Computed values

Task: estimate the r²SCAN result for orthorhombic MgCdZnTe3 (Imm2, #44).
Answer: hole conductivity effective mass (directional harmonic mean) 0.297 m₀ and highest phonon frequency at q = 0 for the cell used in the calculation 275.6 1/cm

Task: estimate the GGA-PBE result for monoclinic ordered In0.5Ga0.5S0.75Se0.25 (Pm, #6).
Answer: hole conductivity effective mass (directional harmonic mean) 0.548 m₀

Q: What does GGA-PBEsol give for rhombohedral ZrSnGeSi3N8 (R3m, #160)?
A: The hole conductivity effective mass (directional harmonic mean) is 0.530 m₀, the G_VRH is 126.0 GPa, the aggregate Young's modulus Y (VRH) is 317.6 GPa, the elastic constant C11 is 422.9 GPa, the elastic constant C12 is 137.2 GPa and the elastic constant C13 is 119.2 GPa.

Task: estimate the GGA-PBE result for tetragonal Na3PS4 (P-421c).
Answer: hole conductivity effective mass (directional harmonic mean) 1.065 m₀

Task: estimate the GGA-PBEsol result for orthorhombic Cs2AgVO4 (Cmc21, #36) (remark: doubtful).
Answer: hole conductivity effective mass (directional harmonic mean) 4.307 m₀

Task: estimate the GGA-PBE result for Al5P2As3 (Cm).
Answer: hole conductivity effective mass (directional harmonic mean) 0.287 m₀

Task: estimate the r²SCAN result for triclinic Cd6S5Te (P1, #1) (remark: doubtful).
Answer: hole conductivity effective mass (directional harmonic mean) 0.400 m₀

Task: estimate the r²SCAN result for rhombohedral Hf3S5Se (R3, #146).
Answer: hole conductivity effective mass (directional harmonic mean) 0.751 m₀